Calculations on K3Ta2FeO9 [P-3m1] with GAM yield a calculated gap between filled and empty levels of 0.058 eV.

Calculations on a cadmium substitutional on indium (Cd_In) (site 2 of 2) in Al3In4Sb7 [Imm2, orthorhombic] (site fraction 1/8) with TASK yield a calculated gap between filled and empty levels of 0.000 eV.

With HSE06, we obtain for Sn2Cd2As3Sb [C2, monoclinic] a calculated gap between filled and empty levels of 0.132 eV.

With r2SCAN, we obtain for Ba3Rh2BiO9 [P-3m1] a calculated gap between filled and empty levels of 0.000 eV.

With HSE06, we obtain for VTiO4 [P2_1/m, monoclinic] a calculated gap between filled and empty levels of 2.732 eV and a largest spin moment on one atom of 0.790 μB.

With HSE06, we obtain for Ba3Ge4 [Cmmm, orthorhombic] a calculated gap between filled and empty levels of 0.029 eV.

With DSH, we obtain for a neutral fluorine monovacancy (V_F) (site 2 of 2) in BiRb3F6 [R3, rhombohedral] (supercell size: 30 atoms) a calculated gap between filled and empty levels of 4.342 eV, a net spin moment of the cell of 1 μB and a largest spin moment on one atom of 0.176 μB.

With HSE06, we obtain for a lead substitutional on thallium (Pb_Tl) (site 1 of 2) in TlK [P6_3/mmc, hexagonal] (site fraction 1/16) (remark: doubtful) a calculated gap between filled and empty levels of 0.154 eV and a net spin moment of the cell of 1 μB.

With HSE06, we obtain for Hf substituting for Gd in GdCu4In [F-43m] (1 in 4) a calculated gap between filled and empty levels of 0.000 eV.

Calculations on a selenium substitutional on arsenic (Se_As) in Nb5TaAsP5 [P1, triclinic] (site fraction 1/4) with PBEsol yield a calculated gap between filled and empty levels of 0.000 eV.

With DSH, we obtain for a rhodium substitutional on tantalum (Rh_Ta) in M-TaGdO4 (site fraction 1/4) a calculated gap between filled and empty levels of 2.811 eV, a net spin moment of the cell of 30 μB and a largest spin moment on one atom of 6.987 μB.

Calculations on chalcopyrite ZnGeAs2 with LDA yield a calculated gap between filled and empty levels of 0.029 eV.

With r2SCAN, we obtain for a carbon substitutional on nitrogen (C_N) (next to 2 Sc and 4 Y) in InSc2Y3N6 [P2/m, monoclinic] (site fraction 1/12) a calculated gap between filled and empty levels of 0.000 eV.

With LDA, we obtain for P substituting for Te in Mo3S3Se2Te [P3m1] (1 in 4) a calculated gap between filled and empty levels of 0.000 eV.

Calculations on a cadmium substitutional on gallium (Cd_Ga) (site 2 of 2) in GaInBAs3 [P1, triclinic] (site fraction 1/4) with r2SCAN yield a calculated gap between filled and empty levels of 0.000 eV.

With LDA, we obtain for a neutral tellurium monovacancy (V_Te) (next to 1 Cd and 3 Mg) in Cd3Mg2Se3Te2 [Cm, monoclinic] (supercell size: 30 atoms) a calculated gap between filled and empty levels of 0.098 eV.

With HSE06, we obtain for a neutral antimony monovacancy (V_Sb) (site 2 of 2) in Al6PAs3Sb2 [Pm, monoclinic] (supercell size: 24 atoms) a calculated gap between filled and empty levels of 0.000 eV.

With HSE06, we obtain for GaIn6As5Sb2 [Cm, monoclinic] a calculated gap between filled and empty levels of 0.094 eV.

With TM, we obtain for neutral copper at an interstitial site (Cu_i) in Rb2As3 [Fmmm, orthorhombic] (supercell size: 30 atoms) a calculated gap between filled and empty levels of 0.000 eV.

Calculations on kesterite-type SnZnCu2Se4 with HSE06 yield a calculated gap between filled and empty levels of 0.784 eV.

Calculations on a neutral fluorine monovacancy (V_F) in Li4HF3 [Pm-3m, cubic] (supercell size: 32 atoms) with evGW0@r2SCAN yield a calculated gap between filled and empty levels of 4.169 eV.

Calculations on an iron substitutional on copper (Fe_Cu) in stannite-type ZnCu2GeS4 (site fraction 1/10) with HSE06 yield a calculated gap between filled and empty levels of 0.946 eV, a net spin moment of the cell of 3 μB and a largest spin moment on one atom of 2.773 μB.

Calculations on Zn5CdS4Te2 [P3m1, trigonal] with LDA yield a calculated gap between filled and empty levels of 0.027 eV.

Calculations on an antimony substitutional on arsenic (Sb_As) (next to 4 Ga) in Ga5In3As8 [Fmm2, orthorhombic] (site fraction 1/16) with LDA yield a calculated gap between filled and empty levels of 0.000 eV.

Calculations on Cu2Sc6O [P2_1/c, monoclinic] with r2SCAN+rVV10 yield a calculated gap between filled and empty levels of 0.000 eV.

Calculations on an iridium substitutional on cobalt (Ir_Co) in CsCl-type CoSc (site fraction 1/16) with r2SCAN yield a calculated gap between filled and empty levels of 0.000 eV.

Calculations on a phosphorus substitutional on sulfur (P_S) (2-fold site) in PtGeS2Se [C2/m, monoclinic] (with 12.5% phosphorus) with rVV10 yield a calculated gap between filled and empty levels of 0.000 eV.

With PBEsol, we obtain for a thallium substitutional on indium (Tl_In) (site 1 of 4) in GaInTe2 [P3m1, trigonal] (with 25% thallium) a calculated gap between filled and empty levels of 0.102 eV.

With PBEsol, we obtain for a neutral Cd vacancy (site 4 of 6) in Cd6HgS3Te4 [R3m] (42-atom cell) a calculated gap between filled and empty levels of 0.000 eV.

With rVV10, we obtain for Sn3Ge2S5Se5 [P1, triclinic] a calculated gap between filled and empty levels of 0.077 eV.

With LDA, we obtain for a neutral silver monovacancy (V_Ag) (site 1 of 2) in AgH2SO5 [P-1, triclinic] (supercell size: 36 atoms) a calculated gap between filled and empty levels of 0.104 eV.

Calculations on a zinc substitutional on gallium (Zn_Ga) (next to 1 P and 3 Sb) in Al2Ga4P3Sb3 [Pm, monoclinic] (site fraction 1/8) with HSE06 yield a calculated gap between filled and empty levels of 0.000 eV.